We ran transition-state theory on r²SCAN+rVV10 on dichlorobis(cyclopentadienyl)hafnium adsorbed on a-SiO2 with a surface OH coverage of 4.1 per nm² (1.45 nm² supercell, gas pressure 10 Pa) (remark: not checked against measurements; one patch of a glass that a learned potential made; the reference surface relaxed to a lower form; the slab has a lower form) and found that its log10 θ_eq of the intact molecule at 250 °C, neglecting reactions is -2.7.
When gaseous AlH2(iPr) (name: dihydrido(isopropyl)aluminium) is calculated with ωB97M-V//ωB97X-D3(BJ), the C(2p) character of the hole left by vertical ionisation is 55 %, the H(1s) character of the hole left by vertical ionisation is 28 %, the Al(3p) character of the hole left by vertical ionisation is 12 % and the RMS radius of the orbital vacated by vertical ionization is 1.9 Å.
When a surface Cu atom (bonded to 9 Cu, and to Zr of the adsorbate; 0.3 Å below the adsorbate-free surface's top heavy atom) beside intact adsorbed ZrBr4 on Cu(111) (clean surface) (adsorbate coverage of 1.14 per nm²) is calculated with r²SCAN ΔSCF on r²SCAN+rVV10 geometries (remark: its lab check passed, but had no case like this), the BE(Cu 2p3/2) relative to the Fermi edge with single-line experimental calibration is 933.35 eV, the copper 2p3/2 core-electron binding energy shift (ΔCEBE) from the same level in the substrate is 0.54 eV, the Cu 2p3/2 initial-state shift vs. the substrate line is 0.85 eV and the final-state component of the Cu 2p3/2 CLS (referenced to the substrate line) is -0.31 eV.
When SiF2I2(a) → SiF2I(a) + I(a) on the Si-terminated (110) face of Mo3Si is calculated with r²SCAN+rVV10//rev-vdW-DF2 (remark: not checked against measurements), the reaction energy with each species adsorbed separately is -0.63 eV.
We ran r2SCAN meta-GGA on the bcc W(110) / 2 atomic planes of bcc Mo(110) / bcc W(110) junction (listed from the bottom up, strained by up to 0.4%, close-packed rows parallel) (remark: an idealized interface) and found that its interlayer distance between Mo and the upper W is 2.23 Å and its shortest molybdenum–tungsten distance between the molybdenum and the tungsten on top of it is 2.74 Å.
When the removal of one surface atom as AlCl3(g) on initially bare amorphous Al2O3, after adsorbing 7.2 HCl per nm² (1.11 nm² cell) is calculated with RPBE//r²SCAN+rVV10 (remark: not checked against measurements; a rebuilt layer, which a real surface needn't reach; an upper bound; one patch of a glass that a learned potential made), the ΔE_rem (minimum over sites found, any ligands supplied by the surface) is 0.94 eV.
When Sn on Te's site in trigonal Te (space group P3121) is calculated with r²SCAN+rVV10, the Bader charge of the Sn atom in charge state -1 is 0.56 e and the Bader charge of the Sn atom in charge state -2 is 0.55 e.
When zinc blende Ga0.75Sc0.25N with Lu on 2.08% of the cation sites (stress-free, one quasi-random Ga35Sc12LuN48 cell) is calculated with DFT-LDA (remark: not checked against measurements), the relative energy with respect to the wurtzite phase is 52.3 meV per formula unit.
When a single Mo adatom at an Ti-substituted close-packed step of Mo(110), with every second edge atom replaced by Ti is calculated with transition-state theory on r²SCAN+rVV10 with PBEsol's prefactor (remark: this method missed its lab check on barriers; the adatom is metastable, as it's lower once it enters or rearranges the surface; the program warned about an electronic state; the slab's magnetism may be an artefact; the added element's arrangement is assumed; the prefactor is assumed, and may be tenfold off), the interlayer mass-transport rate per path, exchange mechanism, downward, at 25 °C is 2.1 s⁻¹, the interlayer mass-transport rate per path, exchange mechanism, downward, at 100 °C is 530 s⁻¹, the interlayer mass-transport rate per path, exchange mechanism, downward, at 250 °C is 300000 s⁻¹ and the interlayer mass-transport rate per path, exchange mechanism, downward, at 400 °C is 1e+07 s⁻¹.
We ran optB88-vdW//r²SCAN+rVV10 on the reaction CoCp(CO)2 → CoCp(CO)2* (between the inhibitors; CoCp(CO)2 = dicarbonyl(cyclopentadienyl)cobalt) at a full inhibitor layer of bis(dimethylamino)dimethylsilane (bound by SiMe2(NMe2)2 → SiC6H17N2* + ½ H2; 1.9 per nm²) on bare Ru(0001) slab (1.57 nm² surface unit cell) (remark: not checked against measurements; the inhibitors move aside, over an unknown barrier) and found that its reaction energy with the products still adsorbed, referenced to the separated reactants is -1.46 eV.
When a freestanding (100)-oriented monoclinic Hf0.5Zr0.5O2 (P21/c) thin film with a thickness of 6 cation layers (alternating planes of hafnium and zirconium, 1 by 2 cell, pristine surfaces) is calculated with r²SCAN+rVV10 (remark: not checked against measurements), the mean metal–ligand bond distance ⟨d⟩ in metal layer 1 numbered from the surface and averaged over the two faces is 2.078 Å, the mean metal–ligand bond distance ⟨d⟩ in metal layer 2 numbered from the surface and averaged over the two faces is 2.130 Å and the mean metal–ligand bond distance ⟨d⟩ in metal layer 3 numbered from the surface and averaged over the two faces is 2.135 Å.
When one HCl molecule on free-standing monolayer h-BN with a ten-atom hole (two fused rings) whose 8 rim atoms each carry one H (the relaxed defect's two sides differ, and one is called the upper) is calculated with HSE06-D3(BJ) on r²SCAN+rVV10 geometries (remark: r2SCAN+rVV10 missed its lab check on the few such cases measured; partly strain, at r2SCAN+rVV10's lattice constant), the energy at the translocation transition state relative to the isolated gas species and membrane is 0.304 eV and the barrier to pass through the sheet from its physisorption well on the upper side is 0.52 eV.
We ran HSE06 on r²SCAN+rVV10 geometries on wurtzite GaN with Y on 8.33% of the cation sites (stress-free, one quasi-random Ga44Y4N48 cell, lowest unconstrained path found for polarization reversal in 48 formula units) and found that its theoretical band gap (at the transition state) is 3.0 eV.
We ran LAK ΔSCF on r²SCAN geometries on a Ga atom (with a share of the trapped electrons; neighbours O at 1.82, 1.90 and 1.92 Å; nearest metal Ga at 2.36 Å; 2.64 Å from the defect) at an O vacancy (charge 0; the missing O was bonded to 1 Ga and 3 Zn; nearest metals Zn at 2.1 Å, Zn at 2.1 Å, Zn at 2.5 Å, Ga at 2.6 Å and Ga at 3.1 Å) in amorphous In-Ga-Zn oxide (In:Ga:Zn = 1:3:6) (remark: not checked against measurements; a learned potential made the glass) and found that its Ga 2p core-level shift (CLS) from the mean Ga binding energy in the pristine film is -0.50 eV.
When Ta (space group Im-3m) (in biaxial tension in (110), equal strains in the plane, free along its normal) is calculated with r2SCAN meta-GGA (remark: past the first instability in r2SCAN), the Ta–Ta bond length (most elongated bond, biaxial strain ε = 8%) is 3.567 Å, the Ta–Ta bond length (most elongated bond, biaxial strain ε = 10%) is 3.633 Å, the Ta–Ta bond length (most elongated bond, biaxial strain ε = 12%) is 3.699 Å and the Ta–Ta bond length (most elongated bond, biaxial strain ε = 14%) is 3.765 Å.
We ran PBE0-D3(BJ)/SMD//B3LYP-D4 with no outer waters and a literature proton hydration energy on the aqueous equilibrium [Hf(OH)2(H2O)6]²⁺ + NO3⁻ + H⁺ ⇌ [Hf(NO3)(OH)(H2O)5]²⁺ + 2 H2O (ligand, in any protonation state: nitrate) (remark: not checked against measurements, and ωB97M-V/SMD's mean absolute error on binding constants is 8.1 log units) and found that its log K_eq at 25 °C is 3.8.